Computed values

At the r2SCAN with spin–orbit coupling level, holes in Ba2HoNbO6 in Fm-3m shows a thermoelectric power at 900 K and a carrier density of 1e+18 cm⁻³ of 858 μV K⁻¹, a thermoelectric power at 900 K and a carrier density of 1e+19 cm⁻³ of 660 μV K⁻¹, a thermoelectric power at 900 K and a carrier density of 1e+20 cm⁻³ of 462 μV K⁻¹ and a thermoelectric power at 900 K and a carrier density of 1e+21 cm⁻³ of 264 μV K⁻¹.
At the r2SCAN with spin–orbit coupling level, CdSiAsP in I212121, no. 24 shows an undoped a-axis Seebeck coefficient at 900 K of -287 μV K⁻¹, a thermopower S (undoped, b direction, 900 K) of -332 μV K⁻¹ and an undoped thermopower at 900 K with ∇T along c of -222 μV K⁻¹.
At the r²SCAN level, Gd5Pb3 in P63/mcm, no. 193 shows a F_vib(50 K) of 14 meV/atom, a F_vib(100 K) of 5 meV/atom, a F_vib(200 K) of -29 meV/atom, a F_vib(298 K) of -75 meV/atom, a F_vib(600 K) of -260 meV/atom and a F_vib(1000 K) of -566 meV/atom.
According to r²SCAN, Cu2MnSnSe2S2 in C2, no. 5 (at a temperature of 300 K) has a 100 × F_cubic/F_harmonic at classical thermal displacements of 23, a percentage contribution of four-phonon processes to the scattering of heat-carrying phonons of 16 and a percentage of lattice thermal conductivity from wave-like tunnelling of 2.